DFT results

compound	symmetry	case	method	remark	result	experiment
ZrTi3V2C6	C2/m	Pb substituting for V, 1 in 6	LDA	doubtful: it includes the strain energy of another functional's geometry	substitution energy 8.54 eV	-
Hf3Ta4C7	Cm	substitutional boron on the carbon site (B_C) (site 6 of 7), 1 in 21	PET-OMat-S (machine-learned potential)	-	substitution energy 0.58 eV	-
ordered CdS0.25Se0.75(010)	C2/m	3.9 Å film	HSE06	doubtful: it includes the strain energy of another functional's geometry	γ_surf 0.33 J/m²	-
Pd12Ag3Ge	P4/mmm	neutral Pd vacancy (site 1 of 5), 32-atom cell, from the pure elements	SOGGA11	doubtful: it includes the strain energy of another functional's geometry	defect formation energy 0.92 eV	-
CuIn5	I4/mcm	substitutional gold on the copper site (Au_Cu), 1 in 4	PBEsol+D3(BJ)	doubtful: it includes the strain energy of another functional's geometry	substitution energy -0.62 eV	-
Lu8C3N	R-3m	-	PET-MAD-S 1.6 (machine-learned potential)	-	volume 20.3 Å^3/atom	-
MgRuRhSi(110)	F-43m	12.6 Å film	LDA	-	WF 4.64 eV	-
ordered CdS0.6Se0.4	Immm	substitutional bismuth on the sulfur site (Bi_S) (site 1 of 2), 1 in 9	PBEsol	doubtful: it relaxed to a cell whose proportions differ from the given one's by over 8%	substitution energy 2.50 eV	-
CaFe2BiO6	R3	substitutional manganese on the iron site (Mn_Fe) (site 2 of 2), 12.5% Mn	HSEsol	-	total spin magnetic moment of the cell 35 μB; maximum spin magnetic moment on a single atom 3.938 μB	-
Mg4BiSbP2O12	Amm2	-	HSE06	-	volume 12.2 Å^3/atom	-
CeGa2(11-20)	P6/mmm	4.2 Å film	PBEsol	-	theoretical band gap 0.00 eV	bulk CeGa2 (AlB2 type, P6/mmm): band gap 0 eV (a metal, no gap)
Pd5Zn6	C2/m	-	HISS	-	density of electronic states g(E) within roughly 0.4 eV on either side of the Fermi level 0.242 states/eV per atom	-